DFT results

1. tetragonal barium peroxide: MACE-MPA-0 (machine-learned potential) formation enthalpy -2.04 eV per atom; vs measured: formation enthalpy = -151.9 kcal/mol (single crystal, 298 K)
2. wolframite-type zinc tungstate, P_O center (2-fold site), 1 in 16: DFT (LDA) (remark: doubtful: it includes the strain energy of another functional's geometry) substitution energy E_sub 7.38 eV
3. Mg5ZnO6 (magnesium zinc oxide) [P31m], (10-10) slab, 5.0 Å film: DFT-PBE E_vac − E_VBM 5.27 eV
4. yttrium niobate (YNbO4) [P2/c]: DFT-PBE hole effective mass mh* harmonically averaged over directions 1.742 m_e
5. Ge2SSe [Pmc21], two-dimensional (2D) nanosheet, 1 layer: rev-vdW-DF2 (remark: doubtful) b 4.272 Å
6. ZnMnCdMg3O6 [Cm]: PET-OMat-S (machine-learned potential) G_VRH 36.48 GPa, Hill-averaged Young's modulus 98.44 GPa, Γ-point frequency of the computational cell's topmost phonon branch 596.6 cm⁻¹, mixing energy relative to Mg3CdZn2O6 and Mg3CdMn2O6 in the Cm structure -1.569 meV/atom
7. SrLa intermetallic [P-6m2], (11-20) slab, 5.8 Å film: DFT-PBE calculated energy gap 0.00 eV
8. CaMgO4 [P21/c], (001) surface, 10.3 Å film: DFT-PBEsol calculated lowest direct bandgap 3.210 eV